According to r2SCAN+rVV10, a freestanding (001)-oriented Hf0.5Zr0.5O2 thin film 6 cation layers thick, cut from the ferroelectric orthorhombic Pca2_1 phase (polar axis c, Hf and Zr in alternate planes, at -1.5% biaxial strain, bare, faces named by its polarization as cut) (remark: not checked against measurements; the film left that phase as it relaxed, and what it became depends on the search) has a mean bond length of O bound to 2 cations (at the polarization's negative face) of 2.02 Å, a mean Bader charge of O bound to 2 cations (at the polarization's negative face) of -1.28 e, a mean bond length of O bound to 3 cations (at the polarization's negative face) of 2.05 Å, a mean Bader charge of O bound to 3 cations (at the polarization's negative face) of -1.27 e, a mean bond length of O bound to 4 cations (at the polarization's negative face) of 2.23 Å and a mean Bader charge of O bound to 4 cations (at the polarization's negative face) of -1.36 e.
According to r2SCAN+rVV10, a suspended 5-cation-layer-thick membrane cut parallel to the (110) plane of polar orthorhombic HfO2 (Pmn2_1) (3.4 × 5.1 × 3.8 Å cell setting, +3% equibiaxial strain, adsorbate-free) (remark: not checked against measurements) has a mean bond length of O bound to 2 cations (at the surface) of 2.01 Å, a mean Bader charge of O bound to 2 cations (at the surface) of -1.27 e, a mean bond length of O bound to 3 cations (at the surface) of 2.16 Å, a mean Bader charge of O bound to 3 cations (at the surface) of -1.34 e, a mean bond length of O bound to 4 cations (at the surface) of 2.21 Å and a mean Bader charge of O bound to 4 cations (at the surface) of -1.33 e.